First-principles data

## a Si vacancy near the interface of nitrided SiO2 on Si(110), 2.7 Å into the Si from interface 1, at a site bonded to 4 Si, Fermi level at the VBM of Si, against Si
HSE06 results
remark: one site in one model; the defect moves or rebonds away from this site; includes a wider rearrangement of the stack; its rebonding leaves an atom further out short of a bond; not checked against measurements
defect formation energy in charge state 0: 3.02 eV

## the aqueous cleavage of the Si-N bond of Si(NH2)2(OH)-NHSiH3 (a cluster model of silicon nitride) by acid hydrolysis with H3O⁺, 6 further explicit waters, etchant at 1 mol/L, associative path
ωB97M-V/SMD//B3LYP-D4 results
remark: this method missed its lab check
ΔE_elec of the product complex vs. separated reactants: -185.9 kJ/mol

## H3O⁺-assisted hydrolysis of Si(OSiH3)F2–OSiH3 (a cluster mimicking SiO2) at the Si–O bond in water, 1 M etchant, 2 more waters treated explicitly, associative channel
PBE0-D3(BJ)/SMD//B3LYP-D4 results
remark: this method missed its lab check; a lower path may exist; probably too high, as the hydronium must stay beside the bond
effective activation Gibbs energy at 25 °C (maximum rise above the lowest preceding minimum, reactants included): 88.2 kJ/mol
log10 of the reaction rate per bond in 1/s from the Eyring equation at 25 °C with 1 M etchant: -2.7

## bare Ge(100) in the p(2×2) buckled-dimer reconstruction, O atom (bonded to H and C) of intact adsorbed EtCOOH, coverage = 0.78/nm2
r2SCAN ΔSCF on r2SCAN+rVV10 geometries results
remark: less sure, as electrons probably drifted into a level that the hole pulls down
BE(O 1s) relative to E_vac of the surface prior to adsorption (single-line experimental calibration): 538.76 eV

## Ag segregant at the Σ3 (112)[1-10] STGB in bcc W, 1 solute atom per 0.74 nm²
PBEsol results
remark: only its sign in r2SCAN was checked against measurements
solute-induced change in the work of separation per solute atom in the Rice-Wang model, lowest-energy site on either fracture surface (negative = embrittling): -2.20 eV

## amorphous indium zinc oxide with an atomic In:Zn ratio of 1:5, O atom (bonded to 1 In and 3 Zn; 2.22 Å from the defect) at an O vacancy (charge 0; the missing O was bonded to 4 Zn; nearest metals Zn at 1.6 Å, Zn at 1.7 Å, Zn at 1.8 Å, Zn at 2.0 Å and Zn at 3.4 Å)
r²SCAN results
remark: not checked against measurements; a learned potential made the glass; with the core hole its sign may differ
ΔE_B(O 1s, initial state) with respect to the pristine-film O average: 0.03 eV
initial-state O 1s core-level binding energy shift relative to the same atom in the defect-free structure: 0.20 eV

## amorphous In-Zn oxide (In:Zn = 1:1), In atom (bonded to 6 O at 2.09 to 2.59 Å), defect-free, quenched sample 5
LAK on r2SCAN geometries results
remark: such values missed their lab check, which had only other elements; a learned potential made the glass
¹¹⁵In NQCC (C_Q): -237 MHz

## amorphous Al2O3 surface at a coverage of 7.2 OH per nm², N atom (in C16H41HfN4; bonded to 2 C and Hf; one of 3 alike) of reacted Hf(NEt2)4 (turned into C16H41HfN4 (with H from the slab, on O)), coverage = 0.45/nm2
r2SCAN ΔSCF on r2SCAN+rVV10 geometries results
remark: its lab check passed, but had no case like this; one small patch, and a learned potential made the glass; the surface is metastable, as it has a lower form; other products may be lower
BE(N 1s) relative to E_vac of the surface prior to adsorption (single-line experimental calibration): 402.24 eV

## initially unpassivated ruthenium (10-10) surface with chlorine adsorbed to an areal density of 8.7 atoms/nm², reaction 1/2 Cl2(g) → Cl(surface), 0.92 nm² surface cell
RPBE//r2SCAN+rVV10 results
remark: r2SCAN+rVV10 missed its lab check; r2SCAN+rVV10's magnetism here may be an artefact
average ΔE of reaction over the coverage range from zero to the present coverage: -1.78 eV
average ΔE of reaction over the coverage range from 6.5 per nm² to the present coverage: -1.30 eV

## In_4 cluster on the clean W-terminated WC(0001) surface, putative global minimum, unreacted with the surface
r2SCAN+rVV10 results
remark: this method missed its lab check; a larger cell may hold a lower, longer shape
binding energy per atom relative to isolated adatoms (positive = bound): 0.39 eV
energy cost of splitting off one atom as an isolated adatom: 0.61 eV
per-atom atomization energy of the supported cluster, to free atoms and the bare surface: 3.41 eV
energy cost of dividing into two surface-bound clusters with 2 and 2 atoms: 0.82 eV

## Co2Si (Pnma), randomly placed Co atoms on Si sites, 3.1 per 100 lattice sites, or 9% of the Si sites, begun with parallel moments, atoms at rest, averaged over directions
r2SCAN + Kubo-Greenwood on PBEsol geometries results
remark: the extrapolation to zero broadening is over 20% unsure; may be somewhat high, as the method gives the perfect crystal a resistivity too; unreliable and perhaps mostly an artifact, as the method gives even the perfect crystal a sizable resistivity; the host has few or slow carriers, so it may be off severalfold; functionals differ widely on it; any ferromagnetism of this host is weak, and may not be real; this functional tends to overestimate metals' moments
residual resistivity ρ_↑ of the spin channel parallel to the initial magnetic moments: 74 μΩ·cm
single-spin-channel residual resistivity ρ_0 (spin antiparallel to the initial magnetisation): 250 μΩ·cm

## beta-Ga2O3 (C2/m), Sr on Ga's site, on the Ga site with 6 O neighbours at a mean 2.00 Å, net spin 1 μB at charge +2 and 2 μB at charge +1
HSE06 results
remark: the same atoms are lower as another defect; the spin is unsure; may be a broken-symmetry spin state; the carrier's state changes on the way, so the curve is extrapolated; the carrier changes its orbital on the way; from an extrapolated curve; such barriers missed their lab check, and real ones can be far lower
classical activation energy for electron capture at charge +2, from the CC diagram: 1.19 eV
nonradiative electron capture barrier in the Marcus approximation, charge state +2 before capture: 1.41 eV

## unpassivated clean AlN(10-10) surface, reaction C3H8(g) → CH(CH3)2* + H* (dissociative adsorption; CH(CH3)2 goes to the Al atom and H to the N atom) at two bonded surface atoms (bare Al and bare N), 1.23 nm² surface cell
transition-state theory on ωB97M-V//r2SCAN+rVV10 results
remark: r2SCAN+rVV10 missed its lab check on barriers
log10 of the reaction rate per free site in s⁻¹ from the gas at 1 Torr and 1100 °C: 0.7
log10 of the reaction rate per free site in s⁻¹ from the gas at 1 Torr and 1350 °C: 1.0
log10 of the reaction rate per free site in s⁻¹ from the gas at 1 Torr and 1600 °C: 1.2
log10 of the rate constant in s⁻¹ from the adsorbed state at 1100 °C: 9.3
log10 of the rate constant in s⁻¹ from the adsorbed state at 1350 °C: 9.8
log10 of the rate constant in s⁻¹ from the adsorbed state at 1600 °C: 10.2

## baddeleyite (zirconium dioxide), La substituting for Zr, charge +2, spin 3/2, about C1 symmetry, nucleus: Zr with 7 O at 2.01 to 2.35 Å, 7.51 Å from the atom with the most spin
PBEsol on HSE06 geometries results
remark: a lower, rearranged state exists; the isotropic part lacks core polarization
anisotropic component (A∥ − A_iso)/2 of the ⁹¹Zr hyperfine tensor: -0.54 MHz

## bare wurtzite ZnO(10-10), surface Zn atom (bonded to 3 O, and to C of the adsorbate; 0.2 Å above the adsorbate-free surface's top heavy atom) beside the adsorbed product of the step ZnEt2 → ZnEt* + Et*, coverage 0.75 per nm²
HSE06 ΔSCF on r2SCAN+rVV10 geometries results
remark: its lab check passed, but had no case like this; its calibration, in a metal, may not carry over; the product may have lower forms
BE(Zn 2p3/2) relative to E_vac of the surface prior to adsorption (single-line experimental calibration): 1025.93 eV

## bare Si(100) in the p(2×2) buckled-dimer reconstruction, N atom (in C2H6N; bonded to 2 C, and to Si of the surface) of the adsorbed product of the step Ti(NMe2)4 → Ti(NMe2)3* + NMe2*, coverage = 0.85/nm2
PBEsol ΔSCF on r2SCAN+rVV10 geometries results
remark: not checked against measurements; the product may have lower forms
N 1s binding energy minus that of N bonded to 2 C and Ti in gas-phase Ti(NMe2)4: 0.41 eV

## first transition state in the aqueous oxidation of the Si-Si bond of Si(SiH3)(OH)2-SiH3 (a cluster model of silicon) by H2O2, 2 further explicit waters, etchant at 1 mol/L, multistep oxidation; at this point: Si-O forms and 2 H transfers
ωB97M-V/SMD//B3LYP-D4 results
Wiberg bond index of the Si–Si bond to the leaving group: 0.90
intrinsic atomic orbital partial charge on the central silicon atom: 1.11 e
IAO charge on the leaving Si: 0.29 e
forming-bond Si–O Wiberg index: 0.46

## dimerized (100) face of Si0.5Ge0.5, each dimer carrying OH on its silicon atom and H on its germanium atom, with the OH groups zigzagging from side to side along the row, C atom (in C8H25HfN4; bonded to 3 H and N; C-N 1.46 Å; one of 2 alike) of reacted Hf(NMe2)4 (turned into C8H25HfN4 (with H from the slab, on O)), coverage = 0.82/nm2
HSE06 ΔSCF on r2SCAN+rVV10 geometries results
remark: its lab check passed, but had no case like this; one random arrangement of the alloy; other products may be lower
BE(C 1s) relative to E_vac of the surface prior to adsorption (single-line experimental calibration): 289.61 eV

## ordered Ga0.5Al0.5Sb (P-4m2), Ag substituting for Ga, alloy with ordered site occupancies
r2SCAN+rVV10 results
Q_Bader(Ag), q = 0: -0.13 e
Q_Bader(Ag), q = -1: -0.14 e
Q_Bader(Ag), q = -2: -0.15 e

## alpha-quartz silicon dioxide (P3221), Al–Na complex (Al_Si–Na_i), charge -1, spin 1/2, about C1 symmetry, nucleus: O with 1 Si at 1.65 Å, 1 Al at 1.72 Å and 1 Na at 2.19 Å, 1.65 Å from the atom with the most spin
HSE06 results
remark: this charge is never the stable one
Fermi contact hyperfine coupling a_iso of ¹⁷O: -26.6 MHz
anisotropic ¹⁷O hyperfine coupling constant b (A∥ = a + 2b): -3.39 MHz
electric quadrupole interaction constant eQV_zz/h of O-17: -4.51 MHz
electric field gradient asymmetry parameter: 0.38
Voronoi spin population of the atom: 0.025 electrons
s-orbital spin population in the atom's PAW sphere: 0.003 electrons

## the reaction Al(CH3)3Cl* + Cu* → Al(CH3)2Cl* + Cu(CH3)* on Al/Cu-terminated θ-CuAl2(101)
rev-vdW-DF2 results
remark: this method puts whole depositions too far uphill
reaction energy with each species adsorbed separately: -0.47 eV

## ordered Mg0.25Zn0.75Se (P-43m), Ni substituting for Zn, ordered structure, atoms exchanged with the bulk elements
HSE06 results
remark: a hybrid suits this metal reservoir poorly; not checked against measurements
ΔH_f (E_F = E_VBM + E_g/2): 0.85 eV
stable charge state q at midgap E_F: 0.00 e
formation energy E_f of the defect with charge 0 for a Fermi level at the top of the valence band: 0.85 eV
formation energy E_f of the defect with charge -1 for a Fermi level at the top of the valence band: 2.86 eV

## aqueous oxidation of the Si-H bond of SiH(GeH3)2-H (a SiGe cluster model) by H2O2 with HCl, 3 additional explicit water molecules, 1 M preassociated etchant, single-step oxidation
B3LYP-D4/C-PCM results
remark: this method missed its lab check
Gibbs energy change at 25 °C on going from the structure at the foot of the ωB97M-V barrier to the one at its top: 114.7 kJ/mol

## post-reactive complex for SiHF3 + AlH3 → SiH2F2 + AlH2F (ligand exchange, gas phase), singlet state
ωB97X-D3(BJ) results
r_Si–F (bond cleaved in the reaction): 2.44 Å
Mayer bond order of the Si–F bond broken in the reaction: 0.15
r_Al–H (bond cleaved in the reaction): 3.46 Å
Mayer bond order of the Al–H bond broken in the reaction: 0.00
r_Si–H (bond formed during the reaction): 1.46 Å
MBO(Si–H) for the bond formed during the reaction: 0.96

## diamond(111), with one H on each top C atom, after replacing 4.6 H per nm² by Cl, removal of one surface atom as CCl4(g), 0.88 nm² cell
r2SCAN+rVV10 results
remark: not checked against measurements; an upper bound
lowest removal energy found among the sites, with any ligands supplied by the surface: 11.82 eV

## amorphous indium gallium oxide with an atomic In:Ga ratio of 3:1, Ga atom (neighbours O at 1.82, 1.83, 1.88 and 1.94 Å; nearest metal In at 3.03 Å), no defects, quench #8
r²SCAN results
remark: not checked against measurements; a learned potential made the glass
ΔE_B(Ga 1s, initial state) with respect to the pristine-film Ga average: 0.19 eV

## gaseous SbCl3(SMe2), name: trichloro(dimethyl sulfide)antimony
binary-encounter-Bethe (BEB) theory on Hartree-Fock orbitals with an ωB97M-V threshold results
remark: this method missed its lab check
total electron-impact ionization cross section at the peak: 22.5 Å²

## amorphous TiSi2O6, reaction Si-O + H2O → Si-OH + H-O of one molecule with one Si-O bond, at one 1.61 Å bond picked as typical, with the attacked Si bonded to 4 O, and the leaving O to 2 Si at an angle of 155° to the bond, with the molecule beside it, before it reacts
r2SCAN+rVV10 results
remark: a learned potential made the glass; other bonds change too
d(Si–O) between the attacked and leaving atoms: 1.62 Å
distance between the attacked Si and the O of the molecule: 3.32 Å
internuclear distance r from the transferred H to the O of the attacking molecule: 0.97 Å
distance of the transferred hydrogen atom from the leaving oxygen atom: 2.83 Å

## amorphous In-Zn oxide (In:Zn = 5:1), In atom (with a share of the trapped electrons; neighbours O at 2.09, 2.10, 2.12 and 2.22 Å; nearest metal In at 2.90 Å; 1.9 Å from the defect) at an O vacancy (charge 0; the missing O was bonded to 4 In; nearest metals In at 1.9 Å, In at 1.9 Å, In at 2.3 Å, In at 2.4 Å and In at 3.8 Å)
r²SCAN results
remark: not checked against measurements; a learned potential made the glass; it may ionize in a larger cell; with the core hole its sign may differ
ΔE_B(In 1s, initial state) with respect to the pristine-film In average: 0.25 eV
initial-state In 1s core-level binding energy shift relative to the same atom in the defect-free structure: 0.47 eV

## anatase (titania), Cr substituting for Ti, charge 0, spin 1, about C2v symmetry, nucleus: O with 2 Ti at 1.90 to 1.96 Å and 1 Cr at 1.95 Å, 1.95 Å from the atom with the most spin, mean of 2 alike
r2SCAN on HSE06 geometries results
electric quadrupole interaction constant eQV_zz/h of O-17: -2.33 MHz
Voronoi spin population of the atom: 0.032 electrons

## bare Pt(111) surface, surface Pt atom (bonded to H and 9 Pt; level with the adsorbate-free surface's top heavy atom; one of 5 alike) beside reacted SiH4 (split into SiH (on Pt) and 3 × H (on Pt)), coverage = 0.94/nm2
r2SCAN+rVV10 results
remark: other products may be lower
length of the Pt–H bond: 1.84 Å
shortest Pt–Pt bond length: 2.69 Å
Pt-Pt bond length (max): 2.84 Å

## a-HfO2 on a-Al2O3, O vacancy (charge 0; 5.1 Å into the amorphous HfO2 from the interface; nearest its centre are Hf at 2.2 Å, Hf at 2.2 Å and Hf at 2.3 Å) in a stack
PBEsol on HSE06 geometries results
remark: atoms' shifts narrowly missed their lab check; one small model of the interface
defect-induced O 1s BE shift without final-state effects (one atom 2.7 Å from the defect center, higher signed value of the 2 site types there): 0.13 eV
defect-induced initial-state O 1s binding-energy shift averaged over 2 atoms 2.8 Å from the defect center: 0.04 eV
defect-induced initial-state O 1s CLS of a single atom at 2.9 Å from the centre of the defect: 0.06 eV
defect-induced initial-state O 1s binding-energy shift averaged over 2 atoms 3.1 Å from the defect center: 0.01 eV
defect-induced initial-state O 1s CLS of a single atom at 3.3 Å from the centre of the defect: 0.00 eV
defect-induced initial-state O 1s CLS of a single atom at 3.6 Å from the centre of the defect: 0.00 eV